Simulation summary

When Cd2Al3GaSe8 in No. 5 is calculated with DFT-LDA (remark: doubtful: it includes the strain energy of another functional's geometry), the mixing energy relative to CdGa2Se4 and CdAl2Se4 in the I-4 structure is 0.778 meV atom⁻¹.
When CdAlGaSe4 in C2 is calculated with TPSS (remark: doubtful: it includes the strain energy of another functional's geometry), the mixing energy relative to CdGa2Se4 and CdAl2Se4 in the I-4 structure is 0.422 meV atom⁻¹.